First-principles data

* Al6PAs4Sb in Pm, germanium substitutional on antimony (Ge_Sb), 1 out of 4: MACE-MPA-0 (machine-learned potential) substitution energy 0.59 eV
* Ti2VAu in P4/mmm, Ni substituting for Au, 1 in 8: HSE06 hybrid DFT substitution energy 0.55 eV
* Bi3Te2S in P-3m1, boron substitutional on sulfur (B_S), 1 out of 6: PET-OMAD-S (machine-learned potential) (remark: doubtful: it includes the strain energy of another functional's geometry) substitution energy 4.11 eV
* Hf2TaAu in P4/mmm, molybdenum substitutional on tantalum (Mo_Ta), 1 out of 8: SevenNet-0 (machine-learned potential) substitution energy -0.64 eV
* SrPdIn4 in P2_1/m, yttrium substitutional on strontium (Y_Sr), 1 out of 4: r2SCAN meta-GGA substitution energy -0.02 eV
* HfTi2NbN4 in P4mm, carbon substitutional on nitrogen (C_N) (next to 1 Hf, 4 Nb and 1 Ti), 1 out of 16: r2SCAN meta-GGA (remark: doubtful) substitution energy 0.90 eV
* Li2MnBr5 in Cm, titanium substitutional on manganese (Ti_Mn), 1 out of 4: PET-OMat-S (machine-learned potential) substitution energy -2.29 eV
* Ag2CuAsS4 in I-4, Hg substituting for Ag (site 1 of 2), 1 in 8: optB88-vdW (remark: doubtful: it includes the strain energy of another functional's geometry) substitution energy 0.35 eV
* purple plague (AuAl2) in Fm-3m, platinum substitutional on aluminum (Pt_Al), 1 out of 16: SCAN (remark: doubtful: it includes the strain energy of another functional's geometry) substitution energy 1.02 eV
* Pt4S2Se3Te3, bromine substitutional on tellurium (Br_Te) (site 1 of 3) in a sheet, 1 out of 6: HSE06+D3(BJ) (remark: doubtful: it includes the strain energy of another functional's geometry) substitution energy 0.36 eV
* PtSSe, iodine substitutional on selenium (I_Se) (site 3 of 4) in a sheet, 1 out of 12: HSE06 hybrid DFT (remark: doubtful: it includes the strain energy of another functional's geometry) substitution energy 1.46 eV
* In2Ga5As2Sb5 in Imm2, Te substituting for As, 1 in 4: vdW-DF3-opt2 (remark: doubtful: it includes the strain energy of another functional's geometry) substitution energy 0.14 eV